{"formula": "(112̄0) Ca1 Pt4 Sn2 Y1 surface", "sg": "P6̄m2", "case": "11.3 Å film", "xc": "DFT (r2SCAN)", "average nearest-neighbor distance ⟨dNN⟩ [Å]": 2.749, "slab thickness between the outermost nuclei [Å]": 9.280, "shortest interatomic distance [Å]": 2.642}
{"formula": "H2 K1 N1", "sg": "P2₁2₁2", "xc": "M06", "theoretical widest gap in the density of states around EF [eV]": 4.319, "theoretical energy of the lowest unoccupied state relative to the highest occupied state [eV]": 4.319}
{"formula": "Ba1 Ca1 N1 Sb1 Zn1", "sg": "P2₁/m", "xc": "r2SCANh", "theoretical E_gap [eV]": 1.1}
{"formula": "Ag3 Mg1", "case": "(0001)-oriented slab, about 7 Å thick, with Zn for the outermost Ag", "xc": "hybrid DFT (HSE06)", "work function φ [eV]": 4.2}
{"formula": "VNiGe", "sg": "P21/m", "case": "(010) surface, 10.1 Å film", "xc": "hybrid DFT (HSE06)", "work function φ [eV]": 4.6}
{"formula": "Mo1 Pt3 Ru3 Ta1", "sg": "P6̄m2", "case": "Ag replacing Ru (Ag_Ru), 1 in 9", "xc": "SCAN+rVV10", "remark": "doubtful: it includes the strain energy of another functional's geometry", "substitution energy E_sub [eV]": 1.3}
{"formula": "Mo1 Ta6", "case": "(101̄1)-oriented slab, about 8 Å thick ({653} on the underlying cubic axes), with Nb for the outermost Ta", "xc": "hybrid DFT (HSE06)", "work function φ [eV]": 3.9}
{"formula": "Au10 Ca1 Cu2", "sg": "P1̄", "case": "neutral Au-on-Cu antisite defect (Au_Cu), 26-atom cell", "xc": "HSEsol", "N(E) within ~0.4 eV of EF [states/eV per atom]": 0.225}
{"formula": "Al3 Ge2 La1", "sg": "P6₃/mmc", "xc": "hybrid DFT (HSE06)", "N(E) within ~0.4 eV of EF [states/eV per atom]": 0.328}
{"formula": "Au2 Nb3", "sg": "I4/mmm", "case": "Pt replacing Nb (Pt_Nb) (next to 2 Au and 12 Nb), 1 in 15", "xc": "DFT (r2SCAN)", "N(E) within ~0.4 eV of EF [states/eV per atom]": 0.691}
{"formula": "Ba6ZrO8", "sg": "Fm-3m", "xc": "rigid-ion Morse (force field)", "longitudinal wave velocity of the polycrystalline aggregate [km s⁻¹]": 4.271, "transverse elastic wave velocity in the polycrystal [km s⁻¹]": 2.409, "θD from elastic constants [K]": 288.8}
{"formula": "(010) Pb4 S1 Se4 Sn1 surface", "sg": "C2/m", "case": "4.3 Å film", "xc": "DFT-PBEsol", "electron affinity [eV]": 3.3}